First-principles data

Crystal; Space group; System; Method; Remark; Result
palladium ditelluride (PdTe2); P-3m1; Se_Te defect, 1 in 36; LDA; doubtful: it includes the strain energy of another functional's geometry; substitution energy E_sub 0.13 eV
PdPtCuAl; Fmmm; -; mBEEF; -; "N(E) within ~0.4 eV of E_F 0.242 states/eV per atom; enthalpy of mixing ΔH_mix from the Pmmm end members Pt2CuAl and Pd2CuAl -11.20 meV per atom"